Task: estimate the r2SCAN on HSE06 geometries result for Fe incorporated on the Si sublattice in beta-Si₃N₄ (charge -2, spin 2, about Cs symmetry, nucleus: N with 2 Si at 1.66 Å and 1 Fe at 1.97 Å, 1.97 Å from the atom with the most spin) (remark: in a test radical the isotropic part was over 25% off the all-electron value).
Answer: ¹⁴N isotropic hyperfine coupling constant 4.24 MHz and b(¹⁴N) in A∥ = a + 2b 0.59 MHz